Calculated properties

Within GGA-PBE, a neutral O vacancy in KCoO2 (I-4) (32-atom cell, from the pure elements) is found to have an E_f of 2.62 eV.